First-principles data

## Mo(110), with half a layer of O in threefold hollows (2×1), F atom (in C2F3O2; bonded to C; one of 3 alike) of reacted CF3COOH (split into C2F3O2 (on Mo) and H (on Mo)), coverage 0.89 per nm²
r2SCAN on r2SCAN+rVV10 geometries results
remark: other products may be lower
Bader atomic charge q(F) in the electronic ground state: -0.66 e
net Bader charge of the core-ionized fluorine atom, core-hole charge included: 0.06 e
screening electrons gained by the adsorbate with the core hole (Bader count, which overstates charge transfer): 0.38

## monoclinic IGZO (P2/m), N substitutional on O paired with antisite Ga on the Zn sublattice, Ga and Zn ordered in rows, charge +1, spin 1/2, on the O site with 2 Ga and 2 Zn at a mean 2.03 Å, about Cs symmetry, nucleus: O with 2 Ga at 1.91 Å and 1 Zn at 2.02 Å, 2.88 Å from the atom with the most spin
r2SCAN on HSE06 geometries results
quadrupolar coupling constant χ of oxygen-17: 4.18 MHz
net unpaired spin inside the atomic Voronoi polyhedron: 0.021 electrons

## [Fe(H2O)6]³⁺(aq) + C2H4NO2⁻(aq) ⇌ [Fe(C2H4NO2)(H2O)4]²⁺(aq) + 2 H2O, ligand, in any protonation state: acetohydroxamate
PBE0-D3(BJ)/SMD//B3LYP-D4 with no outer waters results
remark: the same calculation in ωB97M-V/SMD missed its lab check; the method's mean absolute error on like measurements is 8.8 log units
binding constant expressed as log10 K at 25 °C: 31.2

## amorphous Si3N4 with 4.3×10¹⁴ cm⁻² NH2 and 4.3×10¹⁴ cm⁻² NH, reaction N-H* + HfCl4 → N-HfCl3* + HCl at a full inhibitor layer of hexafluoroacetylacetone (enol) (bound by Hhfac + NH2* → C5HO2F6* + NH3; 1.7 per nm²), less one molecule per cell,, 1.16 nm² cell
rev-vdW-DF2//r2SCAN+rVV10 results
remark: not checked against measurements; an unconfirmed saddle; its edge-sharing tetrahedra may be unusually reactive; one patch of a glass that a learned potential made; the slab has a lower form
E_TS relative to the separated reactants: -0.27 eV
transition-state energy relative to the adsorbed state: 1.28 eV
inhibitor-induced shift in transition-state energy (inhibited minus uninhibited surface, each at its best site): 0.80 eV

## gallium nitride, Ga-site vacancy paired with a Si substitutional on Ga, charge -1, spin 1/2, about C1 symmetry, nucleus: N with 3 Ga at 1.92 to 1.93 Å, with the most spin
HSE results
¹⁴N Fermi contact hyperfine constant: 37.4 MHz
axial part b of the ¹⁴N hyperfine interaction (A∥ = a_iso + 2b): 38.8 MHz
¹⁴N NQCC: 4.21 MHz
asymmetry of the EFG tensor: 0.04
net unpaired spin inside the atomic Voronoi polyhedron: 0.856 electrons
atomic s spin population ρ_s (PAW sphere): 0.024 electrons

## clean (010) face of orthorhombic NiSi (Pnma, shortest axis b), Si atom (bonded to 2 H and N, and to 2 Ni and Si of the surface) of intact adsorbed SiH3(NiPr2), coverage 0.89 per nm²
RPBE ΔSCF on r2SCAN+rVV10 geometries results
remark: its lab check passed, but had no case like this; the thin slab distorts; the surface is metastable, as it has a lower form
binding energy of the Si 2p3/2 photoemission line (zero at the Fermi level, calibrated using one measured line): 100.89 eV
ΔE_B(Si 2p3/2) relative to the substrate line: 1.21 eV

## substitutional Co at a site 2.1 Å below the Ru(0001) surface
rev-vdW-DF2 results
Co z-coordinate relative to the top atoms of the clean slab (positive towards vacuum): -2.07 Å
Co offset from the lattice site: 0.01 Å
distance from the cobalt atom to its nearest ruthenium neighbor: 2.55 Å
Bader net atomic charge Q(Co): 0.12 e
greatest distance moved by a host atom: 0.05 Å

## Si–H oxidation in SiH2(GeH3)–H (SiGe model cluster) by HO2⁻(aq), 3 further explicit waters, etchant at 1 mol/L, multistep oxidation
PBE0-D3(BJ)/SMD//B3LYP-D4 results
remark: this method missed its lab check
Gibbs free energy barrier at 25 °C (largest rise from the reactants or any preceding minimum): 68.8 kJ mol⁻¹
log10 of the per-bond transition state theory rate in s⁻¹ at 25 °C in 1 M etchant: 0.7

## Al on Mo's site in a stack of monoclinic HfO2(010) between Mo(110) electrodes, in the electrode's outer plane at interface 1, at a site bonded to 10 Mo + 1 O, 9.4×10¹³ per cm²
LAK results
remark: one site in one model
net Bader charge of the Al atom: 1.01 e

## the aqueous cleavage of the Si-Si bond of Si(SiH3)(NH2)(OH)-SiH3 (a cluster model of silicon with nitrogen) by OH⁻, 3 further explicit waters, etchant at 1 mol/L, associative path
ωB97M-V/SMD//B3LYP-D4 results
remark: this method missed its lab check
Gibbs free energy barrier at 25 °C (largest rise from the reactants or any preceding minimum): 47.4 kJ mol⁻¹
log10 of the per-bond transition state theory rate in s⁻¹ at 25 °C in 1 M etchant: 4.5
log10 of the dilute-limit bimolecular TST rate constant per bond in M⁻¹ s⁻¹ at 25 °C: 5.8

## Ir self-diffusion along the Σ7 (321)[-111] symmetric tilt grain boundary in fcc Ir
RPBE results
remark: the same calculation in r2SCAN missed its lab check
Ir vacancy migration energy along [-111]: 0.60 eV
Ir vacancy migration energy along [1-45]: 1.18 eV
E_m of the Ir self-interstitial along [-111]: 1.21 eV
E_m of the Ir self-interstitial along [1-45]: 1.56 eV

## cubic GaNi2Mg3 (Fd-3m), r2SCAN structure
r2SCAN + Boltzmann transport with a constant mean free path results
remark: this method missed its lab check; the bands' parts of the mean Hall coefficient nearly cancel, so unequal scattering could change even its sign
initial slope dρ_H/dB of the ordinary Hall resistivity at 295 K (negative if electron-like): -0.859 ×10⁻¹⁰ m³/C

## the reaction Al(CH3)3Cl* → Al(CH3)2Cl* + CH3* on Al-terminated RuAl(100)
optB88-vdW//rev-vdW-DF2 results
remark: this method puts whole depositions too far uphill; an adsorbate has partly split
ΔE_rxn (species adsorbed separately): -0.25 eV

## SiI3OCH(CH3)2* on Si-terminated TiSi2(021) (C49 phase, cell with a < c < b)
rev-vdW-DF2 results
remark: this method missed its lab check
energy of adsorption (negative = exothermic): -0.81 eV
formation energy relative to CH4(g), H2O(g), SiH4(g), HI(g) and H2(g): -1.64 eV

## α-Al2O3 (R-3c), C on O's site, in its lowest form at each charge
r²SCAN results
remark: not checked against measurements
defect relaxation volume for q = 0: 5.4 Å^3

## bare Cu(111), reaction [CH3S]* + Ru(tmm)(CO)3 → [CH3S]Ru(tmm)(CO)2* + CO (Ru(tmm)(CO)3 = tricarbonyl(trimethylenemethane)ruthenium) at a full inhibitor layer of methanethiol (bound by MeSH → CH3S* + ½ H2; 6.1 per nm²), less one molecule per cell,, 1.48 nm² cell, gas at 10 Pa
transition-state theory on r2SCAN+rVV10 results
remark: not checked against measurements; an unconfirmed saddle; with estimated vibrations
Arrhenius activation energy for reaction from the adsorbed state (250 °C): 1.54 eV
log10(A / s⁻¹) for the reaction from the adsorbed state at 250 °C: 13.0
common logarithm of the forward reaction rate coefficient (per second, from the adsorbed state) at 250 °C: -1.8
log10 of the back-reaction rate constant in s⁻¹ at 250 °C: 2.2
lg of the reactive collision probability at the surface at 250 °C: -12.6

## magnesium oxide, C substitutional on O, charge +2, spin 1, about C2v symmetry, nucleus: O with 6 Mg at 2.09 to 2.16 Å, 2.78 Å from the atom with the most spin, mean of 4 alike
PBEsol on HSE06 geometries results
remark: this charge is never the stable one; the sign means little, as η is near 1
quadrupolar coupling constant χ of oxygen-17: 0.94 MHz

## w-GaN:Lu with Lu at 8.33% of cation sites, (0001) film at +3% biaxial strain, one quasi-random Ga44Lu4N48 cell
r2SCAN+rVV10 results
(Z*_11 + Z*_22)/2 of Ga, mean, with axis 3 along c: 2.70 e
average Born effective charge of Ga along the c axis: 2.80 e
(Z*_11 + Z*_22)/2 of Lu, mean, with axis 3 along c: 2.77 e
average Born effective charge of Lu along the c axis: 3.38 e
(Z*_11 + Z*_22)/2 of N, mean, with axis 3 along c: -2.71 e
average Born effective charge of N along the c axis: -2.85 e

## rutile GeO2 (P42/mnm), Zn on Ge's site
r²SCAN results
QTAIM charge of the Zn atom with the defect in the -2 charge state: 1.43 e

## OH-functionalized amorphous SiO2 at 4.1 OH/nm², etch step (*O)2SiF2 + H2S(g) → (*O)SiF2(SH) + *OH (H2S breaking the Si-O back bond; once the site has reacted with 1 HF), at the Si that starts bonded to F at 1.57, F at 1.58, O at 1.60 and O at 1.61 Å, whose 1.61 Å bond breaks, 1.45 nm² cell
r2SCAN+rVV10 results
remark: one patch of a glass that a learned potential made; one site of one small amorphous model; the surface is metastable, as it has a lower form; charges from the smooth valence density
summed Bader partial charge of the atoms supplied by the gas (transition state): 0.03 e
total QTAIM charge of the gas-derived atoms with the reaction products adsorbed: 0.07 e

## Hf0.5Zr0.5O2 + 18.8 at.% Y (cation basis), orthorhombic Pbca, antipolar, with 4.69% of O sites empty to balance the dopant charge, stress-free, one quasi-random Hf13Zr13Y6O61 cell
r2SCAN+rVV10 results
remark: the antipolar phase is strongly distorted; a more distorted form of the stress-free antipolar phase is lower
shortest cell edge in the pseudocubic setting: 5.099 Å
median of the three pseudocubic lattice parameters: 5.144 Å
long-axis lattice parameter of the pseudocubic cell: 5.219 Å

## atomic Cl adsorbed on fluorinated hexagonal La2O3(0001), with 15.0 F per nm², coverage 0.83 per nm²
r2SCAN+rVV10 results
remark: not checked against measurements; one of several forms of this termination; the surface is metastable, as it has a lower form
adsorption energy, defined as E(adsorbate/surface) − E(surface) − E(free adsorbate): -1.49 eV
adsorption energy with respect to 1/2 Cl2(g): -0.18 eV

## stepped silicon (001)-(2×1) surface, rebonded SB edge structure, all other surface sites capped by H, reaction BH3(g) → BH2* + H* (dissociative adsorption) at the two atoms of the upper terrace's last dimer (bare Si and bare Si), 4.73 nm² cell
HSE06-D3(BJ)//r2SCAN+rVV10 with a ωB97M-V cluster correction results
remark: r2SCAN+rVV10 missed its lab check on barriers
forward reaction barrier from the adsorbed state: 0.01 eV
E_TS relative to separated reactants: -2.10 eV
E_a,rev: 0.05 eV

## (11-20) surface of α-AlF3, reaction Al* + F* + HNMe2(g) → Al(NMe2)* + HF(g) at a top Al atom (originally bonded to 5 F), 1.39 nm² cell
HSE06-D3(BJ)//r2SCAN+rVV10 results
remark: not checked against measurements
reaction energy of the ligand's uptake: 0.63 eV